Simulation summary

r2SCAN, from the Fermi surface gives V2CSb (space group P63/mmc) a mean plasma frequency of 3.41 eV. GGA-PBEsol predicts that a HfCuSi2(111) slab (space group P4/nmm) has a work function φ of 4.5 eV. r²SCAN predicts that Sc2TcAg (space group Fm-3m) has a ΔH_f of -0.2 eV/atom. r²SCAN predicts that TiVTc2 (space group P4/mmm) has a total magnetic moment per atom of 0.0 Bohr magnetons per atom. r2SCAN, harmonic predicts that HfNiGa (space group P-62m) (element: Ni) has a lowest Γ-point optical phonon frequency (r2SCAN, negative if imaginary) of 100 cm-1, a maximum Γ-point phonon frequency ω_max (r²SCAN, no non-analytic term correction) of 245 cm-1, a lowest cell-doubling phonon frequency (r2SCAN, negative if imaginary) of -52 cm-1, a r2SCAN most negative phonon frequency (0 if no imaginary modes) of -52 cm-1 and a maximum phonon frequency (r2SCAN) of 275 cm-1. r²SCAN predicts that GeMoO4 (space group C2/m) has a maximum local magnetic moment of 0.31 μ_B, a saturation magnetisation μ_0M_s of 0.00 T and a magnetic energy difference ΔE = E_other − E_FM (lowest-energy other order) of -5 meV per magnetic atom. r²SCAN gives Be2SiO4 (space group R-3) (temperature: 300) a lattice thermal conductivity along the most conductive direction at 300 K (BTE, r2SCAN) of 85.03 W/(m K), a directionally averaged lattice thermal conductivity κ_l at 300 K for a monoisotopic composition (Peierls–Boltzmann equation, r2SCAN) of 63.63 W/(m K), a Γ_4ph/Γ_total of heat-carrying phonons at 300 K (r2SCAN, BTE) of 2.5 %, a phonon MFP at 50% of cumulative κ_L at 300 K from the Boltzmann transport equation with r2SCAN of 171.9 nm, a κ_L along a at 300 K (BTE, r2SCAN) of 52.11 W/(m K) and a phonon thermal conductivity along b at 300 K from r²SCAN Boltzmann transport calculations of 52.11 W/(m K). r²SCAN predicts that SrAl2GeO6 (space group C2/m) has a total magnetic moment per atom of 0.0 Bohr magnetons per atom.